A Hf atom (bonded to 4 N, and to 2 O of the surface) of intact adsorbed Hf(NMe2)4 on bare monoclinic HfO2(-111) (coverage 0.76 per nm²) was studied in r2SCAN on r2SCAN+rVV10 geometries, where its Bader atomic charge q(Hf) in the electronic ground state equals 2.48 e, its Bader charge of Hf with the core hole (hole charge included) equals 2.51 e and its ΔN_Bader of the adsorbate (core-hole state minus ground state, overestimates charge transfer) equals 0.27.